Calculated properties

Formula; Case; Functional; Vacuum-level shift ΔE_vac from the unmodified surface, with the slab-interior potential as reference [eV]
GaN(10-10), with one NH2 on each top Ga and one H on each top N, after replacing 4.1 NH2 per nm² by Br; 0.99 nm² cell; HSE06//r²SCAN+rVV10; 0.83